{"compound": "a shorted capacitor of tetragonal (P4mm) PbTiO3 (001) between RuO2-ended SrRuO3(001) electrodes", "system": "17 cation planes thick, ending in PbO, cubic perovskite SrRuO3 strained to fit the film, abrupt single-domain model, with Ca in place of all the outermost cations at its top interface, at the top electrode", "method": "r2SCAN+rVV10", "remark": "this method missed its lab check; sensitive to spin; a band edge is near the Fermi level in r2SCAN+rVV10, so carriers may spill into the film; includes any change in the interface's bonding", "switching-induced shift of the electron injection barrier (P away from minus toward the electrode) [eV]": 1.55, "effective screening length λ_eff [Å]": 0.114}
{"compound": "rutile TiO2 with 2 Al_Ti and 1 V_O per 8-f.u. cell", "system": "lowest arrangement found, (101) film strained 50% of the way to the lattice of IrO2, space group P1, the ideal rutile cell's axes", "method": "DFT-LDA", "remark": "not checked against measurements; the film keeps a shear from its dopants' order", "unit-cell edge length a [Å]": 4.532, "unit cell parameter b [Å]": 4.472, "unit-cell dimension c [Å]": 2.930}